Calculated properties

amorphous InGaZnO4 (cooled at 270 K/ps), O atom (neighbours Ga at 1.85 Å (which has 4 O), Ga at 1.87 Å (4 O), In at 2.25 Å (3 O); 2.93 Å from the defect) at an O vacancy holding one H (charge 0; as H on metal; the missing O was bonded to 2 In and 1 Zn; nearest metals In at 1.8 Å, In at 2.0 Å, In at 2.6 Å, Ga at 3.2 Å and Ga at 3.3 Å); LAK on r2SCAN geometries (remark: a learned potential made the glass; this form is never the stable one in HSE06); site-projected s spin magnetisation (PAW sphere) 0.008 electrons; p component of the local spin magnetization in the PAW sphere 0.060 electrons